We ran PBEsol on CsSbNb2O7 (space group P4/mmm) and found that its formation energy from the elements is -2.20 eV per atom. We ran rev-vdW-DF2 on PbVCO (space group P3m1) and found that its formation energy from the elements is -0.50 eV per atom. When BaCaSn2O6 (space group Amm2) is calculated with SevenNet-0 (machine-learned potential), the formation energy from the elements is -2.19 eV per atom. We ran r2SCAN on HfMo2Si2 (space group I4/mmm) (remark: doubtful: it includes the strain energy of another functional's geometry) and found that its formation energy from the elements is -0.30 eV per atom. When V6SbN2 (space group P312) is calculated with LDA, the formation energy from the elements is -0.44 eV per atom. We ran SCAN on K2Be2AsSb (space group P-6m2) and found that its formation energy from the elements is -0.38 eV per atom. We ran PBEsol on NaSb (space group P63/mmc) and found that its formation energy from the elements is 0.38 eV per atom. Experimentally, NaSb (monoclinic, P21/c) has a formation enthalpy of -15.8 kcal/mol (298 K). We ran PET-MAD-S 1.6 (machine-learned potential) on BiPd (space group Pm-3m) and found that its formation energy from the elements is -0.18 eV per atom.